First-principles data

cubic MoAl₂ (Fm-3m)
functional: r2SCAN
formation energy: 0.44 eV/atom

rhombohedral ordered Mg₀.₅Zn₀.₅SnO₃ (R3)
functional: PBE
remark: doubtful: it includes the strain energy of another functional's geometry
formation energy: -1.78 eV/atom

Rb2Na2Se3S3 (Cm)
functional: PBE+D3(BJ)
formation energy: -0.76 eV/atom

orthorhombic ZrTaSi₄ (F222)
functional: PBE
formation energy: -0.50 eV/atom

tetragonal Sr₂ScTaO₆ (P4/mmm)
functional: PBE
remark: doubtful: it includes the strain energy of another functional's geometry
formation energy: -3.34 eV/atom

trigonal IrCuAl (P3m1)
functional: PBE
remark: doubtful: it includes the strain energy of another functional's geometry
formation energy: -0.21 eV/atom

trigonal Sc₃In₂GaN₆ (P3m1)
functional: PBEsol
formation energy: -1.00 eV/atom

orthorhombic ZrNiH₂ (Cmmm)
functional: TPSS
remark: doubtful: it includes the strain energy of another functional's geometry
formation energy: -0.34 eV/atom

SnSiO4 (P2)
functional: r2SCAN
formation energy: -2.23 eV/atom

ZrPtSe2Te2, sheet
functional: r2SCAN
formation energy: -0.82 eV/atom

Al4BiAs2Sb (R3m)
functional: PBEsol+D3(BJ)-ATM+SOC
formation energy: -0.09 eV/atom

hexagonal TaMoCo₆ (P-6m2)
functional: PBEsol
formation energy: -0.19 eV/atom

tetragonal LiFeP (P4/nmm)
functional: SevenNet-0 (machine-learned potential)
formation energy: -0.67 eV/atom

rhombohedral SnBiSbSe₄ (R3m)
functional: r²SCAN+SOC
remark: doubtful: it includes the strain energy of another functional's geometry
formation energy: -0.10 eV/atom

hexagonal WReSe₂Te₂ (P-6m2)
functional: r2SCAN
remark: doubtful: it includes the strain energy of another functional's geometry
formation energy: -0.17 eV/atom

antiperovskite Fe₃NiN
functional: PET-OMat-S (machine-learned potential)
formation energy: -0.07 eV/atom

rhombohedral FeCr₃O₇ (R-3)
functional: PBE+U
formation energy: -1.94 eV/atom

GaSbTe₃, 2D sheet
functional: PBEsol
formation energy: -0.09 eV/atom

rhombohedral ScBiAl₂O₆ (R3)
functional: MACE-MPA-0 (machine-learned potential)
formation energy: -2.77 eV/atom

rock-salt lead(II) selenide, initial symmetry R3m
functional: MACE-MPA-0 (machine-learned potential)
remark: doubtful: it includes the strain energy of another functional's geometry
formation energy: -0.57 eV/atom
experiment: formation enthalpy = -102.9 kJ/mol, or -0.5332 eV/atom (298 K)

trigonal VSnSe₂S₂ (P3m1)
functional: rev-vdW-DF2
formation energy: -0.55 eV/atom

RhCo4 (I4/mmm)
functional: PBE
remark: doubtful: it includes the strain energy of another functional's geometry
formation energy: 0.07 eV/atom

tetragonal zirconium silicon selenide (ZrSiSe) (P4/nmm)
functional: PW91
remark: doubtful: it includes the strain energy of another functional's geometry
formation energy: -1.09 eV/atom

orthorhombic Ge₃ZrO₈ (Cmmm)
functional: SevenNet-l3i5 (machine-learned potential)
formation energy: -1.54 eV/atom